First-principles data

Crystal	Symmetry	System	Functional	Remark	Result	expt.
orthorhombic SnGe	Fmmm	neutral C_i defect, biaxially strained by +3% in the (001) plane, cell of 36 atoms	r2SCAN meta-GGA	-	near-Fermi-level density of states (DOS, window half-width ≈ 0.4 eV) 0.389 states/eV per atom	-
rhombohedral Al6GaN7	R3m	-	DFT (PBEsol)	-	E_form -1.4 eV atom⁻¹	-
hcp Lu (0001)	-	16.4 Å slab	PBE+D3(BJ)+SOC	-	work function Φ 3.4 eV	Lu (hcp, P63/mmc): work function = 3.3 eV
InGa5Te5Se	Cm	sheet, 1 layer	MACE-MPA-0+D3(BJ) (machine-learned potential)	-	E_form -0.3 eV atom⁻¹	-
monoclinic Co2GeSi (100)	P21	9.1 Å slab	DFT (PBEsol)	doubtful: it includes the strain energy of another functional's geometry	γ_surf 1.8 J/m2	-
monoclinic VTaO5 (010)	P21/m	9.3 Å slab	HSE06 hybrid DFT	-	ionization potential (IP) 7.4 eV	-
trigonal Bi2Sb4Te9	P-3m1	As_Te defect (site 5 of 5), x_As = 11.1%	r²SCAN+D3(BJ)	-	calculated maximum bandgap in the neighbourhood of the Fermi energy 0.254 eV; calculated HOMO-LUMO energy gap ΔEHL 0.000 eV	-
orthorhombic Sn2CuAu (010)	Pnnm	7.3 Å slab	DFT (PBEsol)	-	near-Fermi-level density of states (DOS, window half-width ≈ 0.2 eV) 0.510 states/eV per atom	-
Al4AsP3	P-43m	-	MACE-MPA-0 (machine-learned potential)	-	Hill shear modulus 43.10 GPa; E_VRH 112.3 GPa; highest Gamma-point phonon wavenumber of the calculated cell 402.1 1/cm; mixing energy relative to AlP and AlAs in the F-43m structure 4.236 meV atom⁻¹; Poisson's ratio (Voigt–Reuss–Hill average) 0.302; Vickers hardness (empirical model) 6.509 GPa	-
rhombohedral Cd2GeSiO6	R3	Ga_Si defect, 1 of 4 replaced	WC	-	total magnetization of the cell 1 Bohr magnetons; largest single-site spin moment (m_max) 0.081 Bohr magnetons	-
face-centered cubic Pd	-	-	r2SCAN meta-GGA	doubtful	near-Fermi-level density of states (DOS, window half-width ≈ 0.4 eV) 1.576 states/eV per atom	-
rock-salt YN	-	-	DFT (PBEsol)	-	E_form -1.9 eV atom⁻¹	formation enthalpy = -299.2 kJ/mol (cubic, 298 K)